Within DFT-r2SCAN, YBi2O4Cl (space group No. 123) is found to have a shear modulus of 41 GPa and a Young's modulus of 104 GPa.
YIrGe(101) (space group No. 62) was studied in r²SCAN+rVV10, where its work function equals 3.06 eV.
Within DFT-r2SCAN, Sr3PbCl8(111) (space group No. 139) is found to have a surface energy of 0.26 J/m2.
Within DFT-r2SCAN, Y7Al24MoO48 (space group C2) (remark: the magnetic order is undecided) is found to have a net magnetic moment of 0.04 μB/atom.
Within DFT-r2SCAN, HfTaTe (space group P4/nmm) is found to have a volume of 23.6 Å³/atom.
Within r²SCAN+rVV10, HP-LaPtSn is found to have a shear modulus of 50 GPa and a Young's modulus of 129 GPa.
Within DFT-r2SCAN, BaGa2GeS6 (space group No. 1) is found to have a volume of 23.7 Å³/atom.
Within DFT-r2SCAN, Zr6CoSn2 (space group No. 189) is found to have an energy of the cheapest swap of two unlike atoms of 1.17 eV.
Pr2Pt5Cu5 (space group No. 47) was studied in DFT-r2SCAN, where its bulk modulus equals 162 GPa.
Mg2GeO4 (space group Fd-3m) was studied in DFT-r2SCAN, where its density equals 4.39 g/cm³, its energy above competing phases equals -20 meV/atom and its cohesive energy equals 5.22 eV/atom. As measured, it has a density of 4.38 g/cm³ (spinel).
ScAsO3 (space group No. 62) was studied in DFT-r2SCAN, where its shear modulus equals 72 GPa and its Young's modulus equals 183 GPa.
Within HSEsol, Cu8Mg4Ge4NTe15 (space group No. 8) is found to have a volume of 26.2 Å³/atom.